Simulation summary

| formula | system | theory | remark | O 1s binding energy shift without final-state effects, relative to the O average in the defect-free film [eV] | change in the atom's initial-state O 1s binding energy on introducing the defect [eV] |
|---|---|---|---|---|---|
| underdense amorphous InGaZnO4 of density 5.24 g/cm³ | O atom (bonded to 2 In and 1 Ga; 3.90 Å from the defect) at an O vacancy (charge 0; the missing O was bonded to 1 Ga and 2 Zn; nearest metals Zn at 1.4 Å, Zn at 1.6 Å, Ga at 1.6 Å, Zn at 3.5 Å and Ga at 3.6 Å) | r²SCAN | not checked against measurements; a learned potential made the glass; with the core hole its sign may differ | -0.62 | 0.01 |